Simulation summary

Calculations on amorphous Zr68Hf16Y16 oxide with r2SCAN (remark: a learned potential made the glass) yield an εs of 22.7.
Calculations on a-(In0.51Ga0.32Al0.17)2O3 with r2SCAN (remark: a learned potential made the glass) yield an εs of 14.6.
Calculations on amorphous Ag25Ga25Se50 with r2SCAN (remark: a learned potential made the glass) yield an εs of 13.3.
With r2SCAN, we obtain for a-Te-Ge-Se (20 at.% Ge and 12 at.% Se, balance Te) (remark: a learned potential made the glass) an εs of 23.1.
With r2SCAN, we obtain for a-Si25.1Al10.2B3.9O39.5N21.3 (remark: a learned potential made the glass) an εs of 6.40.
Calculations on amorphous hafnium yttrium silicon oxide (Hf0.74Y0.15Si0.11O1.925) with r2SCAN (remark: a learned potential made the glass) yield an εs of 16.9.
With r2SCAN, we obtain for a-(Zr0.68Si0.32)O2 (remark: a learned potential made the glass) an εs of 16.9.
With r2SCAN, we obtain for a-Hf19.6Si14.8Zr2.6O41.6N21.5 (remark: a learned potential made the glass) an εs of 15.0.
Calculations on amorphous tantalum titanium scandium oxide (Ta0.56Ti0.37Sc0.07O2.245) with r2SCAN (remark: a learned potential made the glass) yield an εs of 20.7.
With r2SCAN, we obtain for amorphous Si19La11Te70 oxide (remark: a learned potential made the glass) an εs of 16.8.
With r2SCAN, we obtain for a-Zr32.1Y4.4O48.9N14.6 (remark: a learned potential made the glass) an εs of 25.2.
With r2SCAN, we obtain for amorphous lanthanum silicon hafnium oxide (La0.6Si0.33Hf0.07O1.7) (remark: a learned potential made the glass) an εs of 18.1.
Calculations on amorphous Ge20Se42Te38 with r2SCAN (remark: a learned potential made the glass) yield an εs of 18.0.
Calculations on a-Si:H (22 at.% H, 1.962 g/cm3) with r2SCAN (remark: a learned potential made the glass) yield an εs of 11.7.
With r2SCAN, we obtain for amorphous hafnium magnesium zirconium niobium oxide (Hf0.49Mg0.25Zr0.14Nb0.12O1.81) (remark: a learned potential made the glass) an εs of 18.9.
Calculations on amorphous aluminum silicon zirconium oxide (Al0.5Si0.3Zr0.2O1.75) with r2SCAN (remark: a learned potential made the glass) yield an εs of 9.18.